Computed values

perovskite BaZrO3 with 1 Zn for Zr and 2 La for Ba in 8 formula units, lowest arrangement found, stress-free, space group P1 by r2SCAN+rVV10 (remark: not checked against measurements) → mean bond length of Ba 2.889 Å, shortest bond of Ba 2.637 Å, effective coordination number of Ba 10.2, largest displacement of Ba from its ideal site 0.14 Å, mean bond length of La 2.643 Å, shortest bond of La 2.457 Å
H-terminated Ge(111) (one H per surface Ge atom), etch step (*Ge)3GeBr + HBr(g) → (*Ge)2GeBr2 + *GeH (HBr breaking the Ge-Ge back bond), 1.25 nm² surface cell by rev-vdW-DF2//r2SCAN+rVV10 (remark: not checked against measurements) → adsorption energy before reaction (negative if bound) -0.24 eV, reaction energy (from the separated reactants to the product) 0.44 eV
Ti-O bond breaking by HF$_{2}$⁻(aq) in TiO$_{2}$ modeled as a Ti(OH)F$_{2}$-OTi(OH)$_{3}$ cluster, 3 additional explicit water molecules, 1 M etchant, alternative to the lowest pathway found, incoming group binds to the metal first by LC-ωPBE-D3(BJ)/SMD//B3LYP-D4 (remark: this method missed its lab check; the metal has fewer neighbors than in many solids, so may react far more easily than its film; the metal may hold too few waters; ωB97M-V's barriers on metals are below measured ones; forms with a further bridge, which can be much lower, were left out) → Gibbs energy barrier at 25 °C (largest rise from the reactants or any minimum reached first) 56.9 kJ/mol
Al$_{6}$Re (Cmcm, no. 63), complex formed by interstitial O and the Re vacancy by DFT-PBEsol (remark: not checked against measurements; probably only metastable against splitting into two defects) → formation energy relative to that of O's most stable site (extreme Al-rich limit, where a native defect costs no energy) 0.37 eV, formation energy relative to that of O's most stable site (extreme Re-rich limit, where a native defect costs no energy) 2.96 eV, formation energy relative to that of O's most stable site (chemical potentials midway between their two extremes) 1.66 eV
alpha-quartz SiO$_{2}$, complex formed by Si-site Zr and Si-site Zr, charge +1, spin 1/2, about C1 symmetry, nucleus: O with 2 Zr at 2.10 to 2.17 Å, with the most spin by r2SCAN on HSE06 geometries (remark: in a test radical the isotropic part was over 25% off the all-electron value) → isotropic ¹⁷O hyperfine coupling a -89.7 MHz, axial ¹⁷O hyperfine coupling b (A∥ = a + 2b) -123 MHz
Al$_{7}$BN$_{8}$ (Cm, no. 8), interstitial Ru, ordered alloy by G₀W₀@r2SCAN + r2SCAN relaxation energies (remark: a lower state may be missing; less sure for a partly filled d or f shell; the host's gap may be too narrow; not converged with the cell's size; not checked against measurements) → transition level above valence band (+2/0) 2.42 eV, transition level above valence band (0/-1) 3.81 eV
H-decorated As vacancy near the Al$_{2}$O$_{3}$ interface on the As-terminated GaAs(001) surface, distance from interface 1 0.7 Å, within GaAs, upper (001) face ending in As and adjoining Al$_{2}$O$_{3}$ by TASK (remark: one site in one model; one charge is only metastable; its depth differs with its charge; the same calculation in HSE06 missed its lab check) → transition level above valence band of GaAs (+2/0) -0.58 eV, transition level above valence band of GaAs (+1/0) -1.47 eV
monoclinic ZrO2 (P21/c), F on O's site next to Nb on Zr's site, charge +1, spin 1/2, on the O site with 3 Zr at a mean 2.09 Å, about C1 symmetry by hybrid DFT (HSE06) → net spin on all the F atoms 0.03 electrons, net spin on all the Nb atoms 0.79 electrons, net spin on all the O atoms 0.15 electrons, net spin on all the Zr atoms 0.03 electrons
GeO2 on Ge(001), Ge atom (bonded to 4 Ge at 2.45 to 2.50 Å; 3.2 Å from the defect's centre; 2.0 Å into the Ge from the interface) at interstitial H (charge +1; 4.1 Å into the Ge from the interface) in a stack by HSE06 ΔSCF (remark: atoms' shifts narrowly missed their lab check; one small model of the interface) → core-level Ge 2p binding-energy shift (relative to the same atom without the defect) 0.33 eV
the reaction Al(Me-amd)(CH3)* → Al(CH3)* + Me-amd* on Al/Cu-terminated η2-CuAl(001) (axes b < c < a), Me-amd: N,N'-dimethylacetamidinate by rev-vdW-DF2 (remark: this method puts whole depositions too far uphill) → reaction energy (each species adsorbed separately) 0.50 eV
the reaction SiI4* → SiI3* + I* on Si/Ti-terminated Ti5Si3(0001) by harmonic transition-state theory on r2SCAN+rVV10//rev-vdW-DF2 (remark: the same calculation in rev-vdW-DF2 missed its lab check on barriers; run without spin, with rev-vdW-DF2's change with spin added; the program warned about an electronic state; an earlier saddle may be higher; it probably has a faster way to split; no saddle, and the path may rise further) → log10 of the forward rate constant in s⁻¹ (200 °C) 12.1, log10 of the forward rate constant in s⁻¹ (300 °C) 12.1, log10 of the forward rate constant in s⁻¹ (400 °C) 12.2, log10 of the backward rate constant in s⁻¹ (300 °C, per site at unit coverages) -20.6, log10 of the reaction probability per collision from the gas (300 °C) 0.0
fluorinated monoclinic ZrO2(-111), with 18.0 F per nm², reaction Zr* + 4 F* + 2 PMe3(g) → Zr vacancy + ZrF4(PMe3)2(g) at a top Zr atom (originally bonded to 6 F; already out on the surface, 6.4 Å from its lattice site), in a rebuilt form of the surface, 1.33 nm² cell by r2SCAN+rVV10 (remark: not checked against measurements; the surface has many rebuilt forms, and lower ones may exist; the surface is metastable, as it has a lower form) → overall reaction energy per atom removed 0.87 eV